Calculated properties

loss of H⁺ from [Ru(C$_5$H$_7$O$_2$)(H$_2$O)$_4$]⁺ to give [Ru(C$_5$H$_7$O$_2$)(OH)(H$_2$O)$_3$] in water, ligand, in any protonation state: acetylacetonate by ωB97M-V/SMD//B3LYP-D4 with 12 explicit outer waters (remark: this method missed its lab check; the method's mean absolute error on like measurements is 1.6 log units) => acidity constant pK_a at 25 °C 10.0, standard Gibbs energy of reaction (Δ$_r$G°) at 25 °C 57.3 kJ/mol
reaction of [MoO$_2$(C$_6$H$_5$O$_2$)$_2$] with H$_2$O in water to give [MoO$_2$(C$_6$H$_4$O$_2$)(C$_6$H$_5$O$_2$)(H$_2$O)]⁻ and H⁺, ligand, in any protonation state: catecholate by PBE0-D3(BJ)/SMD//B3LYP-D4 with 12 explicit outer waters (remark: the same calculation in ωB97M-V/SMD missed its lab check; the method's mean absolute error on like measurements is 2.2 log units) => acidity constant pK_a at 25 °C 2.7
solution-phase equilibrium [Fe(C$_{10}$H$_{12}$N$_2$O$_8$)(H$_2$O)]⁻ ⇄ [Fe(C$_{10}$H$_{12}$N$_2$O$_8$)(OH)]²⁻ + H⁺ (solvent: water), ligand, in any protonation state: ethylenediaminetetraacetate by ωB97M-V/C-PCM//B3LYP-D4 with no outer waters and a literature proton hydration energy (remark: the same calculation in ωB97M-V/SMD missed its lab check) => acidity constant pK_a at 25 °C 13.4
aqueous-phase deprotonation [Hf(C$_2$O$_4$)(H$_2$O)$_6$]²⁺ → [Hf(C$_2$O$_4$)(OH)(H$_2$O)$_4$]⁺ + H⁺ + H$_2$O, ligand, in any protonation state: oxalate by DLPNO-CCSD(T)/CBS//B3LYP-D4 plus ωB97M-V/SMD solvation with no outer waters and a literature proton hydration energy (remark: the same calculation in ωB97M-V/SMD missed its lab check; the method's mean absolute error on like measurements is 4.4 log units) => acidity constant pK_a at 25 °C -4.5
the aqueous equilibrium [Sn(C2H6O7P2)(H2O)2] ⇌ [Sn(C2H6O7P2)(OH)(H2O)]⁻ + H⁺, ligand, in any protonation state: 1-hydroxyethane-1,1-diphosphonate by r2SCAN-D4/SMD//B3LYP-D4 with 12 explicit outer waters (remark: the same calculation in ωB97M-V/SMD missed its lab check; the method's mean absolute error on like measurements is 2.6 log units) => acidity constant pK_a at 25 °C 2.6
aqueous-phase deprotonation [La(C$_2$H$_7$O$_7$P$_2$)(H$_2$O)$_7$]²⁺ → [La(C$_2$H$_6$O$_7$P$_2$)(H$_2$O)$_6$]⁺ + H⁺ + H$_2$O, ligand, in any protonation state: 1-hydroxyethane-1,1-diphosphonate by LC-ωPBE-D3(BJ)/SMD//B3LYP-D4 with no outer waters and a literature proton hydration energy (remark: the same calculation in ωB97M-V/SMD missed its lab check; the method's mean absolute error on like measurements is 4.1 log units) => acidity constant pK_a at 25 °C -0.5
aqueous protolytic equilibrium [Pt(C$_6$H$_5$N$_3$)(H$_2$O)$_3$]²⁺ ⇄ [Pt(C$_6$H$_5$N$_3$)(OH)(H$_2$O)$_2$]⁺ + H⁺, ligand, in any protonation state: benzotriazole by ωB97M-V/SMD//B3LYP-D4 with 12 explicit outer waters (remark: this method missed its lab check; the method's mean absolute error on like measurements is 1.6 log units) => acidity constant pK_a at 25 °C 5.1, standard Gibbs energy of reaction (Δ$_r$G°) at 25 °C 29.4 kJ/mol
the aqueous equilibrium [TaO(H3SiO4)(OH)3(H2O)]⁻ ⇌ [TaO(H2SiO4)(OH)3(H2O)]²⁻ + H⁺, ligand, in any protonation state: silicate by PBE0-D3(BJ)/SMD//B3LYP-D4 with 12 explicit outer waters (remark: the same calculation in ωB97M-V/SMD missed its lab check; the method's mean absolute error on like measurements is 2.2 log units) => acidity constant pK_a at 25 °C 7.8